First-principles data

We ran DFT-PBEsol on CaBaHfZrO6 [Pm] (+3% uniaxial strain along [100]) and found that its energy relative to the unstrained cell is 6.215 meV/atom and its uniaxial stress, positive in tension is 4.833 GPa.
We ran MACE-MPA-0 (machine-learned potential) on Pb<sub>2</sub>CGe [P6<sub>3</sub>mc] (+2.4% uniaxial strain along [1-100]) and found that its energy relative to the unstrained cell is 2.010 meV/atom and its uniaxial stress, positive in tension is 1.106 GPa.
When a nanosheet of ordered WSe<sub>1.5</sub>Te<sub>0.5</sub> (+1.6% biaxial strain in its plane) is calculated with MACE-MPA-0 (machine-learned potential), the energy relative to the unstrained cell is 7.358 meV/atom and the mean in-plane stress, positive in tension is 2.167 N/m.
When thortveitite-type cadmium pyrovanadate (-1.2% biaxial strain in the (001) plane) is calculated with PET-MAD-S 1.6 (machine-learned potential), the energy relative to the unstrained cell is 1.052 meV/atom and the mean in-plane stress, positive in tension is -1.040 GPa.
When ZrTi6N7 [C2/m] (+1.5% biaxial strain in the (001) plane, other dimensions held) is calculated with SevenNet-l3i5 (machine-learned potential), the energy relative to the unstrained cell is 8.815 meV/atom and the mean in-plane stress, positive in tension is 9.161 GPa.
When AlBN<sub>2</sub> [P-4m2] (-3.6% biaxial strain in the (001) plane) is calculated with DFT-r2SCAN, the energy relative to the unstrained cell is 37.51 meV/atom and the mean in-plane stress, positive in tension is -21.52 GPa.
When zinc blende Si<sub>0.5</sub>Ge<sub>0.5</sub> (+2.4% biaxial strain in the (110) plane) is calculated with PBE+rVV10L, the energy relative to the unstrained cell is 13.34 meV/atom and the mean in-plane stress, positive in tension is 3.947 GPa.
When tetragonal pentatungsten trisilicide (+1% uniaxial strain along [001]) is calculated with PET-OMAD-S (machine-learned potential), the energy relative to the unstrained cell is 1.345 meV/atom and the uniaxial stress, positive in tension is 2.948 GPa.
We ran EAM (force field) on intermetallic Fe<sub>3</sub>Pt<sub>6</sub>Ni<sub>2</sub>Ag [C2/m] (-2.4% biaxial strain in the (010) plane) and found that its energy relative to the unstrained cell is 13.90 meV/atom and its mean in-plane stress, positive in tension is -6.909 GPa.
When ordered AuBr<sub>0.5</sub>I<sub>0.5</sub> [Amm2] (-1% biaxial strain in the (010) plane) is calculated with PBE+D3(BJ) (remark: doubtful), the energy relative to the unstrained cell is 2.220 meV/atom.
We ran PET-OMat-S (machine-learned potential) on the chromium tungsten nitride CrWN<sub>2</sub> [P-6m2] (-1.5% biaxial strain in the (0001) plane, other dimensions held) and found that its energy relative to the unstrained cell is 8.189 meV/atom and its mean in-plane stress, positive in tension is -9.149 GPa.
When wurtzite indium antimonide (-1% biaxial strain in the (0001) plane) is calculated with PET-OMAD-S (machine-learned potential), the energy relative to the unstrained cell is 1.772 meV/atom and the mean in-plane stress, positive in tension is -0.809 GPa.
We ran MACE-MPA-0+D3(BJ) (machine-learned potential) on the indium aluminum antimonide InAl<sub>5</sub>Sb<sub>6</sub> [P31m] (+2.4% biaxial strain in the (10-10) plane, other dimensions held) and found that its energy relative to the unstrained cell is 12.89 meV/atom and its mean in-plane stress, positive in tension is 2.722 GPa.
We ran DFT-PBE on LiGaS<sub>2</sub> (lithium thiogallate) [P-3m1] (+1.5% biaxial strain in the (0001) plane) and found that its energy relative to the unstrained cell is 3.761 meV/atom and its mean in-plane stress, positive in tension is 2.528 GPa.
When eta-Hf<sub>3</sub>N<sub>2</sub> [R-3m] (-2% uniaxial strain along [0001]) is calculated with MACE-MPA-0 (machine-learned potential), the energy relative to the unstrained cell is 5.203 meV/atom and the uniaxial stress, positive in tension is -6.080 GPa.
We ran SevenNet-l3i5+D3(BJ) (machine-learned potential) on BaAgAs [P63/mmc] (-0.75% uniaxial strain along [0001]) and found that its energy relative to the unstrained cell is 0.226 meV/atom and its uniaxial stress, positive in tension is -0.359 GPa.